DFT results

θ-alumina [C2/m], Al vacancy, charge +1, spin 1, on the Al site with 4 O at a mean 1.77 Å, about C1 symmetry, nucleus: Al with 6 O at 1.84 to 2.00 Å, 1.89 Å from the atom with the most spin, mean of 2 alike
functional: hybrid DFT (HSE06)
remark: the state is in doubt
aluminum-27 nuclear quadrupole coupling eQV_zz/h: 3.55 MHz
nuclear quadrupole coupling asymmetry η: 0.38
local spin population from Voronoi analysis: -0.005 electrons
N_s↑ − N_s↓ in the atom's PAW sphere: -0.003 electrons
p contribution to the site's PAW-sphere spin magnetisation: -0.005 electrons
atomic d spin population ρ_d (PAW sphere): -0.001 electrons

aluminum nitride, C replacing N adjacent to the H interstitial, charge -1, spin 1/2, about Cs symmetry, nucleus: Al with 4 N at 1.85 to 1.90 Å, 4.06 Å from the atom with the most spin, mean of 2 alike
functional: DD-PBE0 on HSE06 geometries
remark: this charge is never the stable one
aluminum-27 nuclear quadrupole coupling eQV_zz/h: -2.97 MHz
local spin population from Voronoi analysis: 0.005 electrons